- tetragonal In₂Al₂PAs₃ in P-4m2: BEEF-vdW lowest optical phonon at the zone centre (negative if imaginary) 55.45 cm⁻¹